DFT results

Crystal  Symmetry  Theory  Compression modulus [GPa]
ordered Ti0.5Zr0.5Zn  Fm-3m  PBEsol  122
CsK2LaI6  R3  PBEsol  8